First-principles data

Within transition-state theory on r²SCAN+rVV10, the reaction O-H* + ZnEt2 → O-ZnEt* + C2H6 (ZnEt2 = diethylzinc) at a full inhibitor layer of (dimethylamino)trimethylsilane (bound by SiMe3(NMe2) + H* → SiC3H9* + C2H7N; 2.8 per nm²) on a-SiO2 with an OH site density of 4.1 sites/nm² (surface cell area 1.45 nm², p = 10 Pa) (remark: not checked against measurements; one patch of a glass that a learned potential made; the slab has a lower form; with estimated vibrations) is found to have an Arrhenius Ea of the reaction from the adsorbed state at 250 °C of 0.88 eV, a log10 of the first-order pre-exponential factor for reaction of the adsorbed species in s⁻¹ at 250 °C of 11.3, a log k (base 10, k in s⁻¹) for the surface reaction from the adsorbed state at 250 °C of 2.8, a base-10 logarithm of the reverse rate coefficient in s⁻¹ at 250 °C of -5.2 and a log10 of the reaction probability at 250 °C of -9.7.